At the HSEsol level, orthorhombic ordered Cd0.8Hg0.2S0.6Se0.4(100) surface [Imm2] (8.4 Å thick film) shows an electron affinity of 4.26 eV.

According to r2SCAN+rVV10+SOC, a neutral Ca monovacancy (V_Ca) (next to 4 Au and 3 Ga) in orthorhombic AuCa4Ga3 [Pmm2] (32-atom supercell, elemental reference states) (remark: doubtful: it includes the strain energy of another functional's geometry) has a formation energy of 2.07 eV.

According to rev-vdW-DF2, rhombohedral ordered Mg0.4Cd0.6S0.8Se0.2(11-20) surface [R3m] (8.2 Å thick film) has an ionization energy of 6.16 eV.

At the HSE12s level, monoclinic AlGe7Zr4 [C2] shows a density of states within about 0.4 eV of the Fermi level of 0.191 states/eV per atom.

At the PBEsol level, the (001) surface of Pt6Ni5P [Immm] (11.5 Å film) shows a density of states within about 0.2 eV of the Fermi level of 1.332 states/eV per atom, a spin polarisation near the Fermi level of -39.23 % and a largest spin moment on one atom of 0.763 μB.

At the OFR2 level, a P-on-S substitution (P_S) (site 1 of 6) in orthorhombic ordered Cd0.875Zn0.125S [Amm2] (sublattice concentration 1/16) (remark: doubtful) shows a net spin moment of the cell of 0.333 μB and a largest spin moment on one atom of 0.083 μB.

At the HSE12s level, a sheet of HfZrTiS6 [Cm] (2 layers) (remark: doubtful: the run may have ended in a false, metastable or unconverged electronic or spin state) shows an electron affinity of 5.40 eV.

According to HSE06, Nb substituting for Ta (site 2 of 3) in Li2Ta3N5 [C2/m] (16.7% Nb) has a density of states within about 0.4 eV of the Fermi level of 0.107 states/eV per atom.